When a sheet of Mo2S3Te [P21/m] (1 layer) is calculated with LDA (remark: doubtful), the ionization potential is 5.13 eV.

When the (11-20) surface of Mg3HgSTe3 [P3m1] (4.5 Å film) is calculated with PW91, the ionization potential is 5.62 eV.

We ran PBE+D3 on a sheet of Ga2SeS [R3m] (3 layers) (remark: doubtful) and found that its ionization potential is 5.09 eV.

When the scheelite-type lead tungstate (001) surface (11.9 Å film) is calculated with PBEsol, the ionization potential is 7.08 eV.

When an ultrathin sheet of boron arsenide [Fmm2, #42] (1 layer) is calculated with r2SCAN, the ionization potential is 5.16 eV.

When an ultrathin sheet of indium monoselenide [R3m, #160] (2 layers) is calculated with optB86b-vdW, the ionization potential is 5.78 eV.

When an ultrathin sheet of Al4TeSeS2 is calculated with HSE06 (remark: doubtful), the ionization potential is 5.93 eV.

We ran PBE on the SnSiO4 (110) surface [C222_1, #20] (15.3 Å film) and found that its ionization potential is 8.27 eV.

When an ultrathin sheet of MoWS3Se [Pm, #6] (1 layer) is calculated with HSEsol (remark: doubtful), the ionization potential is 6.30 eV.

When the GeSiO4 (110) surface [C222_1, #20] (5.0 Å film) is calculated with PBEsol, the ionization potential is 8.46 eV.

When the B2NP (11-20) surface [P3m1, #156] (8.7 Å film) is calculated with r2SCAN, the ionization potential is 4.85 eV.

We ran LAK on an ultrathin sheet of tungsten sulfoselenide [P-3m1, #164] (2 layers) and found that its ionization potential is 5.81 eV.

We ran vdW-DF-cx on the (010) surface of Ag3In2BiO6 [C2/m] (10.2 Å film) and found that its ionization potential is 5.09 eV.

When the Ga2NAs (11-20) surface [R3m, #160] (5.4 Å film) is calculated with PBE, the ionization potential is 4.83 eV.

When an ultrathin sheet of MoWO4 [Cm, #8] (1 layer) is calculated with r2SCAN, the ionization potential is 6.88 eV.

When an ultrathin sheet of ZnGeO2 is calculated with AM05 (remark: doubtful), the ionization potential is 4.69 eV.